Compound, Space group, Case, Theory, Remark, Result
Sn, R-3m, -, r2SCAN, -, density of states within about 0.2 eV of the Fermi level 0.519 states/eV per atom; mean Fermi velocity 13.09 10⁵ m/s
Ti2Pd2Co2ZnAl, P-4m2, -, r2SCAN, -, density of states within about 0.2 eV of the Fermi level 0.457 states/eV per atom; shear modulus (Hill average) 67.36 GPa; Young's modulus (Hill average) 180.1 GPa; elastic constant C11 221.2 GPa; elastic constant C12 166.9 GPa; elastic constant C13 158.5 GPa
AuCoLa₂C, "P4/mmm, No. 123", -, HSE06, -, density of states within about 0.2 eV of the Fermi level 0.407 states/eV per atom; shear modulus (Hill average) 41.28 GPa; Young's modulus (Hill average) 108.9 GPa; elastic constant C11 179.1 GPa; elastic constant C12 55.04 GPa; elastic constant C13 40.57 GPa
B2 AlPt, -, -, SCAN, -, density of states within about 0.2 eV of the Fermi level 0.315 states/eV per atom; mean Fermi velocity 9.805 10⁵ m/s
AgHg₂RhMg₄, "R3̄m, No. 166", -, r2SCAN, -, density of states within about 0.2 eV of the Fermi level 0.322 states/eV per atom
AlCoSc₂, "P4/mmm, No. 123", -, HISS, -, density of states within about 0.2 eV of the Fermi level 0.329 states/eV per atom; spin polarisation near the Fermi level -0.36 %; largest spin moment on one atom 1.723 μB
NaCl-type HgSe, -, at a pressure of 6 GPa, mBEEF, -, density of states within about 0.2 eV of the Fermi level 0.471 states/eV per atom; mean Fermi velocity 7.124 10⁵ m/s
InZn₂MnN, "P4/mmm, No. 123", in the MnCo₂InN lattice, BLYP, -, density of states within about 0.2 eV of the Fermi level 0.478 states/eV per atom; spin polarisation near the Fermi level -35.94 %; largest spin moment on one atom 2.149 μB
AlCo₆Ni, "P4/mmm, No. 123", -, LDA, -, density of states within about 0.2 eV of the Fermi level 1.503 states/eV per atom; spin polarisation near the Fermi level -66.44 %; largest spin moment on one atom 1.558 μB
AlAg₄Sc₅, "P4/mmm, No. 123", "(100) biaxial strain, ε = +0.75%", r2SCAN, -, "density of states within about 0.2 eV of the Fermi level 0.651 states/eV per atom; energy relative to the unstrained cell 0.474 meV/atom; mean in-plane stress, positive in tension 0.610 GPa"
Sn4SiGe3, R3m, -, r2SCAN-L, -, density of states within about 0.2 eV of the Fermi level 0.101 states/eV per atom
Au₃Pd₂La₂, "C2/m, No. 12", "(010) in-plane biaxial strain of +1.5%, no out-of-plane cell relaxation", r2SCAN, -, "density of states within about 0.2 eV of the Fermi level 0.421 states/eV per atom; energy relative to the unstrained cell 6.053 meV/atom; mean in-plane stress, positive in tension 2.896 GPa"
PdYbAs, "P6̄2m, No. 189", at a pressure of 4 GPa, LAK, "doubtful: the pseudopotential, basis or grid may have caused an error", density of states within about 0.2 eV of the Fermi level 0.474 states/eV per atom
WZr₈, "I4/mmm, No. 139", "(001) biaxial strain, ε = +0.5%", HSE06, -, density of states within about 0.2 eV of the Fermi level 1.272 states/eV per atom
WSi, P213, +3% uniaxial strain along [111], HSE06, -, density of states within about 0.2 eV of the Fermi level 0.395 states/eV per atom
Ag₂Pd₅Te, "I4mm, No. 107", -, r2SCAN, -, density of states within about 0.2 eV of the Fermi level 0.400 states/eV per atom
Al₂Co₃Pt₃, "Pmmm, No. 47", -, r2SCAN, -, density of states within about 0.2 eV of the Fermi level 0.498 states/eV per atom; spin polarisation near the Fermi level -60.83 %; largest spin moment on one atom 1.832 μB
WCo2, C2/m, -, MS1, -, density of states within about 0.2 eV of the Fermi level 0.975 states/eV per atom
W₂V₅, "R3̄m, No. 166", -, HSE06, -, density of states within about 0.2 eV of the Fermi level 0.857 states/eV per atom
GaCoNb, "P6̄2m, No. 189", -, r2SCAN, -, density of states within about 0.2 eV of the Fermi level 0.516 states/eV per atom
Al₃Cu₂Pt, "P4/mmm, No. 123", -, LAK, -, density of states within about 0.2 eV of the Fermi level 0.229 states/eV per atom
Ni4PdAl3, P4/mmm, -, MS-B86bl, -, density of states within about 0.2 eV of the Fermi level 0.462 states/eV per atom
NbWMoS6, Cm, on the lattice of NbWMoSe6, optB88-vdW, -, density of states within about 0.2 eV of the Fermi level 0.260 states/eV per atom
Nb₂Se₃, "P2₁/m, No. 11", "(100) biaxial strain, ε = +2.4%", GFN1-xTB (tight binding), -, "density of states within about 0.2 eV of the Fermi level 1.132 states/eV per atom; mean in-plane stress, positive in tension 2.681 GPa"
LiNi₄Hf, "F4̄3m, No. 216", -, AM05, -, density of states within about 0.2 eV of the Fermi level 0.858 states/eV per atom
body-centered cubic V, -, "(111) biaxial strain, ε = +2%", LDA, -, "density of states within about 0.2 eV of the Fermi level 1.717 states/eV per atom; mean Fermi velocity 4.063 10⁵ m/s; energy relative to the unstrained cell -2.299 meV/atom; mean in-plane stress, positive in tension -1.067 GPa"
MnNi7, Fm-3m, at 16 GPa, r2SCAN, -, density of states within about 0.2 eV of the Fermi level 0.846 states/eV per atom; spin polarisation near the Fermi level -67.13 %; largest spin moment on one atom 3.436 μB
SrAuGe3, I4mm, -, r2SCAN, -, density of states within about 0.2 eV of the Fermi level 0.225 states/eV per atom
NbGe, Immm, "+1.5% uniaxial strain along [100], other dimensions held", r2SCAN, -, "density of states within about 0.2 eV of the Fermi level 0.268 states/eV per atom; mean Fermi velocity 3.483 10⁵ m/s; energy relative to the unstrained cell 2.143 meV/atom; uniaxial stress, positive in tension 2.816 GPa"
AlGaFe₄N₂, "P6̄m2, No. 187", -, optPBE-vdW, -, density of states within about 0.2 eV of the Fermi level 0.898 states/eV per atom; spin polarisation near the Fermi level -43.35 %; largest spin moment on one atom 0.266 μB
cubic VCaO₃, -, -, PBEsol, -, density of states within about 0.2 eV of the Fermi level 0.307 states/eV per atom; spin polarisation near the Fermi level 9.85 %
Bi₂Al₄SeS, "I4̄m2, No. 119", -, HSE06, -, density of states within about 0.2 eV of the Fermi level 0.254 states/eV per atom